We ran r²SCAN+rVV10, from the elastic constants on Sc4C3 (I-43d) and found that its vL (polycrystal) is 7.56 km s⁻¹, its S-wave velocity VS of the polycrystalline aggregate is 4.37 km s⁻¹ and its elastic Debye temperature is 611 K.
We ran r²SCAN, from the elastic constants on ordered LiMg0.5Cd0.5P (I-42d) and found that its vL (polycrystal) is 6.01 km s⁻¹, its S-wave velocity VS of the polycrystalline aggregate is 3.67 km s⁻¹ and its elastic Debye temperature is 458 K.
When Ta2O5 (Pmmn) is calculated with r²SCAN, from the elastic constants, the vL (polycrystal) is 6.25 km s⁻¹, the S-wave velocity VS of the polycrystalline aggregate is 2.85 km s⁻¹ and the elastic Debye temperature is 387 K. Measurements on Ta2O5 (phase not stated) find a longitudinal speed of sound of 4.8 km/s (textured polycrystalline sputtered film) and a transverse speed of sound of 2.6 km/s (textured sputtered film, surface acoustic waves).
We ran r²SCAN, from the elastic constants on orthorhombic HfCaO3 (Pnma) and found that its vL (polycrystal) is 6.61 km s⁻¹, its S-wave velocity VS of the polycrystalline aggregate is 3.81 km s⁻¹ and its elastic Debye temperature is 539 K.
When ZnYCsTe3 (Cmcm) is calculated with r²SCAN, from the elastic constants, the vL (polycrystal) is 2.70 km s⁻¹, the S-wave velocity VS of the polycrystalline aggregate is 1.57 km s⁻¹ and the elastic Debye temperature is 150 K.
We ran r²SCAN, from the elastic constants on BaMnTeO6 (P312) and found that its vL (polycrystal) is 5.64 km s⁻¹, its S-wave velocity VS of the polycrystalline aggregate is 2.98 km s⁻¹ and its elastic Debye temperature is 398 K.
When ordered Sc0.25Al0.75N (Cm) is calculated with r²SCAN, from the elastic constants, the vL (polycrystal) is 9.60 km s⁻¹, the S-wave velocity VS of the polycrystalline aggregate is 5.20 km s⁻¹ and the elastic Debye temperature is 767 K.
When MoSc3N4 (I-43m) is calculated with r²SCAN, from the elastic constants, the vL (polycrystal) is 9.23 km s⁻¹, the S-wave velocity VS of the polycrystalline aggregate is 5.60 km s⁻¹ and the elastic Debye temperature is 831 K.
We ran r²SCAN, from the elastic constants on Sm2SiO4Se (Pbcm) and found that its vL (polycrystal) is 5.50 km s⁻¹, its S-wave velocity VS of the polycrystalline aggregate is 3.09 km s⁻¹ and its elastic Debye temperature is 416 K.
We ran r²SCAN, from the elastic constants on ordered Mg0.5Hg0.5O (R-3m) and found that its vL (polycrystal) is 4.28 km s⁻¹, its S-wave velocity VS of the polycrystalline aggregate is 1.92 km s⁻¹ and its elastic Debye temperature is 212 K.
When GaZnCuTe3 (Cm) is calculated with r²SCAN+rVV10, from the elastic constants, the vL (polycrystal) is 3.93 km s⁻¹, the S-wave velocity VS of the polycrystalline aggregate is 2.13 km s⁻¹ and the elastic Debye temperature is 233 K.
We ran r²SCAN+rVV10, from the elastic constants on SnZn3Cs2P4 (Cm) and found that its vL (polycrystal) is 4.32 km s⁻¹, its S-wave velocity VS of the polycrystalline aggregate is 2.53 km s⁻¹ and its elastic Debye temperature is 282 K.